Computed values

Task: estimate the GFN1-xTB (tight binding) result for NbWS$_{4}$ (space group P$\bar{6}$m2).
Answer: cell volume per atom 17 Å³/atom

Q: What does r2SCAN+D3(BJ)-ATM give for KNbO$_{3}$ (potassium niobate) (space group R$\bar{3}$)?
A: The calculated E$_{g}$ is 4.4 eV.

Q: What does DFT (PBE) give for MgCd2MnS4 (space group Pm) (+5.4% shear strain between [100] and [001])?
A: The largest single-site spin moment (m$_{max}$) is 4.193 μ_B.

Q: What does HSE06@PBE give for BaGa2As2 (space group P21/c) (-4.5% biaxial strain in the (010) plane, other dimensions held)?
A: The calculated E$_{g}$ is 1.8 eV.

Task: estimate the DFT (PBEsol) result for LiBiO$_{2}$ (space group R$\bar{3}$m).
Answer: density 7.751 g/cm^3, nearest-neighbor distance averaged over all atoms 2.357 Å, lattice parameter along the a axis 3.430 Å, cell parameter along the c axis 15.64 Å and mean distance d$_{avg}$ of the 6 nearest atoms from the Li site 2.342 Å

Task: estimate the DFT (PBE) result for Hf3ZrO8 (space group P-43m).
Answer: electron effective mass 1.04 m₀

Task: estimate the DFT (PBEsol) result for a two-dimensional structure of ordered Mo$_{0.5}$W$_{0.5}$S$_{2}$ (both in-plane lattice constants changed by +3%).
Answer: minimum optical phonon frequency ω$_{min}$ at the Γ point (imaginary modes negative) 135.5 cm⁻¹

Task: estimate the GFN1-xTB (tight binding) result for Si5Ge7 (space group P3).
Answer: cell volume per atom 23 Å³/atom